First-principles data

[DD-RSH-CAM] Lu2Cu2S2TeSe (Cm): calculated Eg = 1.93 eV